DFT results

r²SCAN+U run on NiSO4 [Cmcm], species: H2O finished: exothermicity of the H₂O uptake reaction = 1.01 eV per molecule, H₂O mass uptake (step 1) = 11.6 %
r²SCAN+U run on Mg₃NiO₄ [Pm3̄m], species: H2O finished: exothermicity of the H₂O uptake reaction = 0.89 eV per molecule, H₂O mass uptake (step 1) = 24.6 %
r²SCAN+U run on GeNi₄O₈Ti [F4̄3m], species: H2O finished: exothermicity of the H₂O uptake reaction = 0.72 eV per molecule, H₂O mass uptake (step 1) = 3.7 %
r2SCAN meta-GGA run on La₆MoO₁₂ [R3̄], species: H2O finished: exothermicity of the H₂O uptake reaction = 1.33 eV per molecule, H₂O mass uptake (step 1) = 3.2 %
r2SCAN meta-GGA run on Ag2ZnSiS4 [Pc], species: H2O O2 finished: exothermicity of the H₂O uptake reaction = 1.32 eV per molecule, H₂O mass uptake (step 1) = 6.2 %, exothermicity of the O₂ uptake reaction = 6.60 eV per molecule, O₂ mass uptake (step 1) = 5.5 %